A P-for-S substitution (next to 1 Li) in K2Li2ThS4 (space group No. 12) (1 in 16) was studied in PBEsol, where its net spin moment of the cell equals 1 μB and its largest spin moment on one atom equals 0.425 μB.